First-principles data

| Formula | Space group | System | Functional | Remark | Result |
|---|---|---|---|---|---|
| Mg2GeO4 | #70 | (001) surface, 5.4 Å thick | HSE06 | - | ionization potential (IP) 7.63 eV |
| BaSrSnO4 | #36 | - | LDA | doubtful: it includes the strain energy of another functional's geometry | mixing energy relative to Sr2SnO4 and Ba2SnO4 in the Cmce structure 17.90 meV atom⁻¹ |